r²SCAN run on GdOs4B4 (P42/n, #86) finished: magnetic moment = 0.71 μB per atom
r²SCAN run on TaFeGe (Amm2, #38) finished: magnetic moment = 0.00 μB per atom
r²SCAN run on TiMn (Pm-3m) (remark: the magnetic order is undecided) finished: magnetic moment = 0.47 μB per atom
GGA-PBE run on CaOs4B4 (P42/n, #86) finished: magnetic moment = 0.00 μB per atom
r²SCAN run on In17Mo4S32 (Cmm2, #35) (remark: the magnetic order is undecided) finished: magnetic moment = 0.02 μB per atom
r²SCAN run on Sr2ZnAs2 (Pmmn, #59) finished: magnetic moment = 0.00 μB per atom
HSE06 run on PbHfWO6 (Pc, #7) finished: magnetic moment = 0.00 μB per atom
optB86b-vdW run on Sn3Br2Cl4 (Pnma) finished: magnetic moment = 0.00 μB per atom
r2SCAN+rVV10 run on Sr(OH)Br (strontium hydroxide bromide) (P213, #198) finished: magnetic moment = 0.00 μB per atom
GGA-PBE run on K4CaSb2 (R-3m, #166) finished: magnetic moment = 0.00 μB per atom
r2SCAN+rVV10 run on U3BN (Cmcm, #63) finished: magnetic moment = 0.00 μB per atom
r²SCAN run on LiInSnF6 (R3, #146) finished: magnetic moment = 0.00 μB per atom
r²SCAN run on NiPtAl (P-3m1) finished: magnetic moment = 0.00 μB per atom
r2SCANh run on B2PN (I-42d) finished: magnetic moment = 0.00 μB per atom
r2SCAN+rVV10 run on AgS3I (Pmna) finished: magnetic moment = 0.00 μB per atom
r²SCAN run on LaOsPO (P4/nmm, #129) finished: magnetic moment = 0.00 μB per atom